Computed values

r2SCAN+D3(BJ) run on monoclinic TaSn₂SSe₅ (Cm), neutral Li interstitial defect, supercell of 27 atoms finished: near-Fermi-level density of states (DOS, window half-width ≈ 0.4 eV) = 0.274 states/eV per atom
DFT-LDA run on tetragonal Cs₂NiCl₅ (I4mm), (100) surface plane, d_slab = 18.0 Å finished: largest local magnetic moment (spin contribution) = 0.659 Bohr magnetons
HSE run on BaLaTe2 (R-3m), (10-10) surface, 8.0 Å film finished: near-Fermi-level density of states (DOS, window half-width ≈ 0.2 eV) = 0.740 states/eV per atom
DFT-LDA run on Cs2TiP2 (Ibam), V substituting for Ti, 1 in 6 (remark: doubtful: it includes the strain energy of another functional's geometry) finished: substitution energy E_sub = 1.2 eV
N12 run on rhombohedral PtAl₄Si (R3̄m), (101̄0) surface plane, d_slab = 7.3 Å finished: near-Fermi-level density of states (DOS, window half-width ≈ 0.2 eV) = 0.371 states/eV per atom
GGA-PBEsol run on orthorhombic B₄N₃P (Amm2) finished: calculated largest eigenvalue gap in the neighborhood of the Fermi level = 0.247 eV, calculated gap between the highest occupied and lowest unoccupied levels = 0.247 eV
r²SCAN run on trigonal Zr₈Ga₄CN₃ (P3̄m1), neutral N vacancy (site 2 of 2), supercell of 48 atoms finished: mean radial displacement of the defect's first coordination shell (positive outward) = 0.072 Å, maximum host-atom displacement = 0.085 Å
GGA-PBEsol run on monoclinic Ca₃Ni₂Ga₃ (C2/m) finished: near-Fermi-level density of states (DOS, window half-width ≈ 0.2 eV) = 0.499 states/eV per atom
r²SCAN run on Na2LiCoH6, (110) film, about 7 Å thick, with F for the outermost H finished: ionization potential (IP) = 5.9 eV
HSE12 run on CaHe2ZrF6 (Fm-3m), (110) surface, 6.0 Å film finished: calculated E_g (direct) = 9.422 eV
r2SCAN+SOC run on tetragonal LaIrAl₆ (P4/mmm), neutral Ir vacancy, 32-atom supercell, referenced to the pure elements finished: formation energy E_f = 3.7 eV
OFR2 run on trigonal Pt₄SSe₅Te₂ (P3m1), Cl-on-Se substitution (site 1 of 5), 1 out of 15 (remark: doubtful: it includes the strain energy of another functional's geometry) finished: substitution energy E_sub = 0.4 eV
PET-OMAD-S (machine-learned potential) run on orthorhombic PtPd₂Cu (Cmcm) finished: ΔE_f = -0.1 eV atom⁻¹
DFT-LDA run on tetragonal TaPt₈ (I4/mmm), (001) surface plane, d_slab = 7.8 Å finished: work function = 5.5 eV
HSE run on monoclinic Rb₂Cd₂SSe₂ (C2/m), (110) surface plane, d_slab = 12.2 Å finished: ionization potential (IP) = 4.5 eV
GGA-PBEsol run on tetragonal Y₂Sc₂Cu₄O₄Te₃Se (I4mm) (remark: doubtful: the cell and its end members may not have kept one structure) finished: enthalpy of mixing ΔH_mix from the P4mm end members YScCu₂O₂Se₂ and YScCu₂O₂Te₂ = 9.360 meV per atom
rev-vdW-DF2 run on orthorhombic ScIn₂S₄ (Imma), Sn-on-In substitution (4-fold site), 1 out of 8 (remark: doubtful: it includes the strain energy of another functional's geometry) finished: substitution energy E_sub = 0.2 eV
r²SCAN run on monoclinic Tl₂TeCl₂Br₄ (C2/m), In-on-Tl substitution, 1 out of 8 finished: substitution energy E_sub = 0.6 eV
r²SCAN run on hexagonal Mn₃Ni (P6₃/mmc), (101̄0) surface plane, d_slab = 12.8 Å finished: E_surf = 3.0 J/m^2
AM05 run on Cd3Sn3WO12 (R3), neutral Cd-on-Sn antisite, 38-atom cell (remark: doubtful: the moment doesn't fit the electron count, so bands are partly filled on this k-mesh) finished: net spin magnetic moment per cell = 1.276 Bohr magnetons, largest local magnetic moment (spin contribution) = 0.236 Bohr magnetons
GGA-PBEsol run on trigonal Bi₂O₃ (P31c) (remark: doubtful) finished: reciprocal of the direction-averaged inverse hole effective mass = 1.200 m_0
GFN1-xTB (tight binding) run on monoclinic Ga₆Al₄P₈SbAs (Pm) finished: mean atomic volume = 23 Å3/atom
HSE run on hexagonal Ru₇B₃ (P6₃mc), Pt-on-Ru substitution (site 1 of 3), 1 out of 28 finished: substitution energy E_sub = 0.2 eV
r²SCAN run on orthorhombic Au₂GaSn₂ (Cmc2₁), (010) surface plane, d_slab = 6.5 Å finished: mean NN distance = 2.710 Å, slab thickness between the outermost nuclei = 4.960 Å, minimum distance between any two atoms = 2.600 Å
r2SCAN+SOC run on cubic MgPdAuZn (F4̄3m), (110) surface plane, d_slab = 6.6 Å finished: calculated energy band gap = 0.0 eV
MACE-MPA-0 (machine-learned potential) run on tetragonal TiNiAl₂ (P4/mmm), neutral Ti-on-Al antisite, 32-atom supercell, referenced to the pure elements finished: formation energy E_f = 0.8 eV
MACE-MPA-0+D3(BJ) (machine-learned potential) run on orthorhombic MgCd₃Te₂Se₂ (Cmm2) finished: G_H = 12.24 GPa, isotropic Young's modulus in the Voigt–Reuss–Hill (VRH) scheme = 33.47 GPa, maximum zone-centre vibrational frequency of the computational cell = 267.8 cm-1, enthalpy of mixing ΔH_mix from the P4̄3m end members MgCd₃Te₄ and MgCd₃Se₄ = 12.89 meV per atom, Poisson's ratio (Hill) = 0.367, polycrystalline longitudinal elastic wave velocity v_l = 3.367 km s⁻¹
GGA-PBEsol run on SrAg2GaS4, (100) film, about 10 Å thick (on the ordered crystal's own axes) finished: work function = 6.0 eV
WC run on orthorhombic Ti₂VGe₆ (C222), (001) surface plane, d_slab = 13.4 Å finished: calculated energy band gap = 0.0 eV
HISS run on rhombohedral La₂CoSi (R3m) finished: near-Fermi-level density of states (DOS, window half-width ≈ 0.2 eV) = 0.719 states/eV per atom, average Fermi velocity = 3.270 10⁵ m/s
HSE run on Hf2Zr4GaSb2 (Amm2) finished: near-Fermi-level density of states (DOS, window half-width ≈ 0.4 eV) = 0.299 states/eV per atom, enthalpy of mixing ΔH_mix from the P6̄2m end members Hf₆GaSb₂ and Zr₆GaSb₂ = -28.32 meV per atom
r²SCAN run on orthorhombic LaCeIr₂Ga₆ (Amm2) finished: theoretical density = 9.239 g cm⁻³, mean NN distance = 2.597 Å, a-axis length = 6.071 Å, b-axis lattice constant = 6.074 Å, c = 10.55 Å, Ce–neighbour distance averaged over the 16 closest atoms = 3.335 Å